{"formula": "dititanium trioxide", "sg": "Pbcn", "case": "start: r²SCAN", "xc": "spin-polarised G0W0 from r2SCAN", "energy of the lowest unoccupied d state above the CBM (G0W0 from r2SCAN) [eV]": 0.00}
{"formula": "rutile manganese(IV) oxide", "case": "start: r²SCAN", "xc": "spin-polarised G0W0 from r2SCAN", "energy of the lowest unoccupied d state above the CBM (G0W0 from r2SCAN) [eV]": 0.00}